Simulation summary

Task: estimate the B3LYP-D4/C-PCM result for the transition state in the aqueous cleavage of the Cd-Te bond of Cd(OH)(H2O)2-TeH (a cluster model of CdTe) by acid hydrolysis with H3O⁺ (3 further explicit waters, etchant at 1 mol/L, hydrolysis; at this point: Cd-O forms and Cd-Te breaks).
Answer: Cd–Te distance to the leaving group 3.608 Å, modulus of the imaginary frequency ω_i 58 cm^-1, r(Cd–O, forming) 2.390 Å and angle between the incoming and leaving groups at the reaction center 67 degrees